With GGA-PBEsol, we obtain for Pb3HfZr2O9 in Cmmm (remark: doubtful) an electron effective mass of 0.29 m₀.

With AM05, we obtain for tetragonal Bi2O9SrTa2 (at a pressure of 6 GPa) an electron effective mass of 0.40 m₀.

Calculations on TeMoO6 in P4/mbm (at 10 GPa) with DFT-LDA (remark: doubtful) yield an electron effective mass of 0.16 m₀.

Calculations on monoclinic ordered InGa0.5Al0.5O3 in No. 8 (-3.6% isotropic strain within the (100) plane) with r2SCAN meta-GGA yield an electron effective mass of 0.27 m₀.